Calculated properties

Li5RbO6 (Imm2, no. 44) | r²SCAN | average nearest-neighbor distance around Li (CN = 6) 2.108 Å